Calculations on Mg_2 on bare β-Mo2N-type tetragonal W2N(001) (most stable configuration found, no reaction with the surface) with PBEsol (remark: the same calculation in r2SCAN+rVV10 missed its lab check; the surface is metastable, as it has a lower form) yield a binding energy per atom against isolated adatoms (positive if bound) of 0.09 eV, an energy to detach one atom as an isolated adatom of 0.18 eV, an energy per atom relative to the bulk metal of -0.47 eV and a binding energy per atom against free atoms (positive if bound) of 2.18 eV.
Calculations on a cluster of 2 Pd atoms on a single layer of 1T-HfS2 (most stable configuration found, no reaction with the surface) with rev-vdW-DF2 (remark: the same calculation in r2SCAN+rVV10 missed its lab check; rests on an intact structure that is metastable against reacting with the surface) yield a binding energy per atom against isolated adatoms (positive if bound) of -0.29 eV, an energy to detach one atom as an isolated adatom of -0.58 eV, an energy per atom relative to the bulk metal of 0.91 eV and a binding energy per atom against free atoms (positive if bound) of 3.11 eV.